Simulation summary

Au2Ag2SnSb (space group R3m)
functional: rev-vdW-DF2
average DOS within approximately ±0.2 eV of the Fermi level: 0.326 states/eV per atom

Y3Ru2Zn (space group P4/mmm)
functional: DFT-PBEsol
remark: without LO-TO splitting
ω_max(Γ): 214 1/cm

Sr2Ca4TeSe5 (space group C2), sheared by +2.25% between the [100] and [010] axes
functional: vdW-DF-C09
strain energy: 1.415 meV per atom
shear stress: 0.713 GPa

PdAgN2 (space group R-3m)
functional: TM
cell volume per atom: 12.5 A^3/atom

sphalerite-type cadmium selenide
functional: revM06
computed E_g: 2.82 eV
experimental value: band gap 1.7 eV (zincblende, 300 K)

Cu2Zn3 (space group R-3m)
functional: HISS
average DOS within approximately ±0.2 eV of the Fermi level: 0.171 states/eV per atom

Ge5SnS5Te (space group P3m1)
functional: rVV10
length of lattice vector c: 23.47 Å
calculated density: 4.260 g/cm^3
average nearest-neighbor distance ⟨d_NN⟩: 2.625 Å
shortest center-to-vertex distance in the Sn coordination polyhedron: 2.939 Å
d_max from Sn to its first coordination shell: 2.939 Å

CdAlSbSe (space group R3m), -3% biaxial strain in the (0001) plane
functional: MACE-MPA-0+D3(BJ) (machine-learned potential)
strain energy: 14.65 meV per atom
mean in-plane stress (negative in compression): -2.843 GPa

rocksalt scandium monosulfide (space group Fm-3m), +3.6% uniaxial deformation along [110]
functional: DFT (r2SCAN)
minimum optical phonon frequency ω_min at the Γ point (imaginary modes negative): 295.8 1/cm

MoSi2-type Ti2Pd (space group I4/mmm), -2.25% uniaxial strain along [100]
functional: DFT-PBEsol
minimum optical phonon frequency ω_min at the Γ point (imaginary modes negative): 157.7 1/cm

Ti4MgC2P (space group P-6m2)
functional: hybrid DFT (HSE06)
minimum optical phonon frequency ω_min at the Γ point (imaginary modes negative): 109.3 1/cm

LaY3PSbBi2 (space group Pm)
functional: r2SCAN+D3(BJ)
average DOS within approximately ±0.4 eV of the Fermi level: 0.152 states/eV per atom
excess enthalpy over a mechanical mixture of P2/m La4PSbBi2 and P2/m Y4PSbBi2: 5.871 meV per atom